DFT results

formula	symmetry	system	functional	remark	result
AgCu3In	Cm, no. 8	under 20 GPa pressure	PBEsol	-	lowest optical phonon at the zone centre (negative if imaginary) 125.4 cm⁻¹
InGa4P5	R3m	-	GFN1-xTB (tight binding)	-	lowest optical phonon at the zone centre (negative if imaginary) 42.81 cm⁻¹
Br7Ca2IPb2	Cm, no. 8	-	PET-OMat-S+D3(BJ) (machine-learned potential)	-	lowest optical phonon at the zone centre (negative if imaginary) 20.29 cm⁻¹
S2Se5TeTi4	P3m1, no. 156	-	rVV10	-	lowest optical phonon at the zone centre (negative if imaginary) 19.28 cm⁻¹
BaSnZnSb2	Cmc21	-	PBEsol	-	lowest optical phonon at the zone centre (negative if imaginary) 38.96 cm⁻¹
AlGaIn4N6	P3m1, no. 156	-	r²SCAN	-	lowest optical phonon at the zone centre (negative if imaginary) 51.89 cm⁻¹; mean lattice thermal conductivity at 300 K 52.82 W/(m K); lattice thermal conductivity across the c axis at 300 K 60.76 W/(m K); mean lattice thermal conductivity at 300 K with a single isotope of each element 53.54 W/(m K)
AsGa3P2	I-4m2, no. 119	(001) in-plane biaxial strain of -3%, no out-of-plane cell relaxation	r²SCAN	-	lowest optical phonon at the zone centre (negative if imaginary) 77.66 cm⁻¹
CaO2Sr	P4/mmm, no. 123	-	rigid-ion Morse (force field)	-	lowest optical phonon at the zone centre (negative if imaginary) 124.3 cm⁻¹
As2F2O6Zr	P-3m1, no. 164	under 8 GPa pressure	PET-OMAD-S+D3(BJ) (machine-learned potential)	-	lowest optical phonon at the zone centre (negative if imaginary) -30.89 cm⁻¹
CoFeSiW	F-43m, no. 216	-	BEEF-vdW	-	lowest optical phonon at the zone centre (negative if imaginary) 194.0 cm⁻¹
Al3PSb2	P3m1, no. 156	-	r²SCAN	-	lowest optical phonon at the zone centre (negative if imaginary) 50.88 cm⁻¹
BaGaMg	P4/nmm, no. 129	-	PBEsol	-	lowest optical phonon at the zone centre (negative if imaginary) 67.44 cm⁻¹; resistivity from phonons at 300 K (in the basal plane) 52.62 μΩ cm; resistivity from phonons at 300 K (along c) 461.7 μΩ cm; electron-phonon coupling constant λ 0.689; electrons' mean free path at 300 K 3.061 nm
LaRhSi2	R-3m, no. 166	-	PET-OMAD-S (machine-learned potential)	-	lowest optical phonon at the zone centre (negative if imaginary) 121.6 cm⁻¹
PdTa2	I4/mmm, no. 139	-	PBEsol	-	lowest optical phonon at the zone centre (negative if imaginary) 95.40 cm⁻¹
Pd2AuCu3	P4/mmm	-	PET-OMAD-S (machine-learned potential)	-	lowest optical phonon at the zone centre (negative if imaginary) 89.94 cm⁻¹
corundum-type O3V2	R-3c, no. 167	biaxial ε_∥ = -3.6%, (10-10) plane	PBEsol	doubtful	lowest optical phonon at the zone centre (negative if imaginary) 201.3 cm⁻¹
Au2LaSn2	I4/mmm, no. 139	keeping the LaAu2Ge2 lattice	HSE06	-	lowest optical phonon at the zone centre (negative if imaginary) -47.09 cm⁻¹
ZrNiCuAl	F-43m	+1.5% biaxial strain in the (001) plane, other dimensions held	HSE06	-	lowest optical phonon at the zone centre (negative if imaginary) 108.8 cm⁻¹
InAl2P2Sb	P3m1	-	r²SCAN	-	lowest optical phonon at the zone centre (negative if imaginary) 47.30 cm⁻¹
BCo	Pnma, no. 62	biaxial ε_∥ = +1.5%, (010) plane	MACE-MPA-0 (machine-learned potential)	-	lowest optical phonon at the zone centre (negative if imaginary) 167.9 cm⁻¹
AsClSe	P3m1, no. 156	-	rVV10	-	lowest optical phonon at the zone centre (negative if imaginary) 97.77 cm⁻¹
Ba2FeLaO6	Fm-3m, no. 225	-	PBEsol+U	not the ground state	lowest optical phonon at the zone centre (negative if imaginary) 21.54 cm⁻¹
BrC2NO	P-1, no. 2	-	rVV10	-	lowest optical phonon at the zone centre (negative if imaginary) 39.14 cm⁻¹
B6NP5	P3m1, no. 156	-	PBEsol	-	lowest optical phonon at the zone centre (negative if imaginary) 129.2 cm⁻¹